Calculated properties

## Ag4Cu3AuSb4 [I-42m]
PBEsol results
E_f: 0.03 eV atom⁻¹

## LiBeP [R-3m]
PET-OMAD-S (machine-learned potential) results
E_f: -0.55 eV atom⁻¹

## BaPtGaSn2 [Imm2]
optB88-vdW results
E_f: -0.63 eV atom⁻¹

## NbVSi [P4/nmm]
HSE06 results
remark: doubtful: it includes the strain energy of another functional's geometry
E_f: -0.78 eV atom⁻¹

## SrMg2PtGe [I4mm]
LDA results
E_f: -0.66 eV atom⁻¹

## ZrAlSb2 [Amm2]
LDA results
remark: doubtful: it includes the strain energy of another functional's geometry
E_f: -0.49 eV atom⁻¹

## LiBSe2 [I-42d]
PBEsol results
E_f: -0.57 eV atom⁻¹

## InGa6As7 [I-4m2]
PBEsol results
E_f: -0.29 eV atom⁻¹

## InGaAs2 [R-3m]
PBEsol results
E_f: -0.09 eV atom⁻¹

## ZrTiS4 [Imma]
WC results
E_f: -1.57 eV atom⁻¹

## V2MnIr2Ru [I4mm]
HSE06 results
remark: doubtful
E_f: -0.53 eV atom⁻¹

## Pb4SSe2Te [P2/m]
BEEF-vdW results
E_f: -0.54 eV atom⁻¹

## ScRhZnAu [Pmmm]
PET-MAD-S 1.6 (machine-learned potential) results
E_f: -0.70 eV atom⁻¹

## Ba2TiSnO6 [Amm2]
SevenNet-l3i5 (machine-learned potential) results
E_f: -2.65 eV atom⁻¹

## ZrZnIn2 [P4/mmm]
HSE06 results
E_f: -0.35 eV atom⁻¹

## CaAlAg4 [F-43m]
rSCAN results
E_f: -0.11 eV atom⁻¹